DFT-PBE predicts that a (11-20)-oriented surface of CdSnPSb (R3m, no. 160) (6.6 Å thick) has a VBM depth below vacuum of 4.9 eV. DFT (r2SCAN) gives the (001) surface of HfTiO4 (P2/c) (10.2 Å film) a VBM depth below vacuum of 7.1 eV. DFT (r2SCAN) gives a (11-20)-oriented surface of ordered GaP<sub>0.8</sub>As<sub>0.2</sub> (R3m, no. 160) (5.8 Å thick) a VBM depth below vacuum of 5.5 eV. HSE06@PBE predicts that an atomically thin sheet of Mg<sub>3</sub>ICl<sub>5</sub> (P31m, no. 157) (2 monolayers) (remark: doubtful) has a VBM depth below vacuum of 7.9 eV.